At the HSE06 on r2SCAN+rVV10 geometries level, 2H-MoSe2 (P63/mmc) with W on 4.17% of the Mo sites (6.7×10²⁰ cm⁻³) (bulk layered crystal, periodic array of neutral dopants, at the undoped r2SCAN+rVV10 lattice, no spin-orbit coupling) (remark: not checked against measurements) shows an EV(doped) − EV(undoped) with the host cores aligned of 0.002 eV, an unfolded spectral weight of the valence band maximum of 100 %, a W character of the VBM of 2.2 %, a CBM shift upon doping, with host-core alignment of 0.005 eV, an unfolded spectral weight of the conduction band minimum of 99 % and a projection of the CBM state onto W of 1.1 %.
According to r2SCAN meta-GGA, GaN:Sb (P6₃mc) with [Sb] = 6.1×10²⁰ cm⁻³ (1.39% of N sites) (non-SOC calculation, ordered array of neutral impurities, host at its undoped r2SCAN lattice constants) (remark: not checked against measurements) has a doping-induced shift of the lowest sublevel of the split valence band edge of -0.085 eV, a Bloch spectral weight of the lowest level of the split VBM of 77 %, a ΔE on doping of the 2nd-lowest split VBM level of 0.718 eV and a spectral weight of the second-lowest sublevel of the split valence band edge of 15 %.
According to PBEsol on r2SCAN geometries, tin substituting for silicon in trimolybdenum silicide (Pm-3n) (chemical-potential range limited by precipitation of the pure elements or by vacancies forming spontaneously, without other compounds as competing phases) (remark: not checked against measurements) has a Sn impurity formation energy in the Mo-rich limit, referenced to bulk Sn of 0.38 eV and a Sn impurity formation energy in the Si-rich limit, referenced to bulk Sn of 1.86 eV.
At the RPBE//rev-vdW-DF2 level, decomposition of adsorbed Mo(CH2CHCH2)4 to adsorbed Mo(CH2CHCH2)3 and adsorbed CH2CHCH2 on Mo(110) with 11.4 preadsorbed H atoms per nm² (cell cross-section 1.75 nm^2) (remark: any barrier to entering the layer is left out) shows an ETS relative to the gas-phase reactant of 1.66 eV.
According to transition-state theory on r2SCAN+rVV10, an isolated Au adatom at a close-packed step edge of Pt(100) (remark: this method missed its lab check on barriers; the program warned about an electronic state) has a per-path rate constant for adatom hopping on the terrace at 25 °C of 24 s⁻¹, a per-path rate constant for adatom hopping on the terrace at 100 °C of 3700 s⁻¹, a per-path rate constant for adatom hopping on the terrace at 250 °C of 1.2e+06 s⁻¹ and a per-path rate constant for adatom hopping on the terrace at 400 °C of 2.9e+07 s⁻¹.
At the r2SCAN meta-GGA level, an O atom (bonded to 3 In and 1 Zn; 3.01 Å from the defect) at an O vacancy holding two H (charge +2; as one H on metal and a hydroxyl; the missing O was bonded to 3 In; nearest metals In at 1.9 Å, In at 2.3 Å, In at 2.7 Å, Zn at 3.3 Å and Zn at 3.4 Å) in amorphous In-Zn oxide (In:Zn = 1:1) (remark: such values missed their lab check; a learned potential made the glass; includes a lasting rearrangement of the glass) shows a NQCC C_Q for ¹⁷O of -2.86 MHz and a quadrupolar asymmetry of 0.29.
At the r2SCAN meta-GGA level, amorphous indium germanium oxide (In:Ge = 5:1 in atomic ratio) with interstitial hydrogen (EF = E_CBM, μ = ½E(H2)) (remark: a learned potential made the glass; not checked against measurements) shows a σEf at the most stable site, over samples, q = +1 of 0.26 eV and a standard deviation across samples of the formation energy at the most stable site in charge state -1 (hydride only for charge -1) of 0.16 eV.
At the DFT (PBEsol) level, the band of the symmetric C-H stretch of CH2 bonded to C and three Ru (one mode per cell) at the reacting site before the step Et* → CH2=CH2* + H* (earlier: Et is adsorbed alone) on bare Ru(0001) (1.0 nm² cell) shows an average length of the stretching bonds of 1.182 Å.
At the r2SCAN ΔSCF on r2SCAN+rVV10 geometries level, an O atom (in C5CrO5; bonded to C; 2.7 Å above the adsorbate-free surface's top heavy atom; one of 4 alike) of the adsorbed product of the step Cr(CO)6 → Cr(CO)5* + CO on hydroxylated α-Al2O3(0001), with 15.3 bridging OH per nm² (coverage 0.73 per nm²) (remark: its lab check passed, but had no case like this; the product may have lower forms) shows an O 1s BE (vs. E_vac of the adsorbate-free surface, one-point calibration to experiment) of 537.81 eV, a binding energy offset of the oxygen 1s photoemission peak from the substrate's own peak of 3.57 eV, an initial-state contribution to the substrate-referenced oxygen 1s binding-energy shift of 3.64 eV and an O 1s core-level shift from the substrate line (final-state part only) of -0.07 eV.
At the r2SCAN meta-GGA level, Al on C's site next to N on C's site in C (Fd-3m) (charge -2) (remark: such values missed their lab check; one k-point can split like atoms by about 0.3 eV) shows an average change in carbon 1s binding energy from its perfect-crystal value for 2 atoms 2.8 Å from the defect center (initial-state approximation) of -1.94 eV, an average change in carbon 1s binding energy from its perfect-crystal value for 2 atoms 2.9 Å from the defect center (initial-state approximation) of -1.71 eV, a mean C 1s BE shift vs. defect-free bulk in the initial-state approximation (2 atoms 3.0 Å from the defect centre, lower-valued of 2 groups at this distance) of -1.48 eV and an initial-state C 1s core-level binding energy shift relative to the pristine crystal for an atom 3.0 Å from the defect center (higher value of 2 inequivalent site types at that distance) of -1.31 eV.
At the r2SCAN with a full core hole level, an O atom (neighbours Ga at 1.86 Å (which has 4 O), Ga at 1.86 Å (5 O), Zn at 1.93 Å (4 O)) in amorphous InGaZnO4 (cooled at 3 K/ps) (defect-free, quenched sample 6, 1 eV broadening, energy scale calibrated to ZnO's measured peak) (remark: such values missed their lab check; a learned potential made the glass) shows an O K-edge absorption onset at a cross section of 0.25 Mb of 532.77 eV, an O K-edge XAS centroid (528–548 eV) of 538.96 eV, an E_peak (O K-edge XAS, peak 1 of 2) of 535.5 eV and an absorption peak position E_peak at the O K edge (peak 2 of 2) of 542.4 eV.
According to r2SCAN meta-GGA, an In atom (bonded to 6 O; 3.48 Å from the defect) at an O vacancy holding one H (charge -1; as H on metal; the missing O was bonded to 2 In and 2 Ga; nearest metals Ga at 1.8 Å, In at 2.3 Å, In at 2.6 Å, Ga at 3.4 Å and Ga at 3.5 Å) in amorphous In-Ga mixed oxide with a molar In-to-Ga ratio of 3:1 (remark: not checked against measurements; a learned potential made the glass; the structure isn't a minimum in HSE06; it may ionize in a larger cell; metals trap two of the electrons, and in HSE06 such forms are almost never as stable as charge +1; includes a lasting rearrangement of the glass; without the cell's charged background, about 0.2 eV higher per unit of positive charge; with the core hole its sign may differ) has an In 1s binding energy shift without final-state effects, relative to the In average in the defect-free film of -0.39 eV and a defect-induced initial-state shift in the In 1s binding energy of the same atom of 0.00 eV.